DFT results

- NdAlBi2 (space group P-1): r2SCAN+rVV10 volume 27.9 Å^3/atom
- ordered Sn<sub>0.75</sub>Ge<sub>0.25</sub>(1 0 2) slab (space group Pmma): r²SCAN surface energy 0.71 J m-2
- BaC2 (space group Cmcm): a learned potential, on a structure that the potential relaxed and DFT didn't volume after relaxation with a machine-learning interatomic potential instead of DFT 18.74 Å^3/atom, MLIP formation energy (MLIP-relaxed structure, no DFT relaxation) -0.084 eV per atom, energy relative to competing phases from a machine-learning potential, on a geometry optimized with the potential but not with DFT 68 meV per atom [measured: BaC2 (I4/mmm): formation enthalpy -17.7 kcal/mol (298 K)]
- Mo<sub>2</sub>Ni<sub>3</sub>N<sub>4</sub> (space group Pc): r²SCAN E<sub>f</sub> -0.23 eV per atom